DFT results

formula, system, functional, remark, Bader charge of the attacked Zr [e], Bader charge of the leaving O [e]
amorphous ZrO2, "reaction Zr-O + NH3 → Zr-NH2 + H-O of one molecule with one Zr-O bond, at one 2.02 Å bond picked as typical, with the attacked Zr bonded to 7 O, and the leaving O to 3 Zr at angles of 107° and 145° to the bond, before the molecule comes", r2SCAN+rVV10, a learned potential made the glass, 2.66, -1.30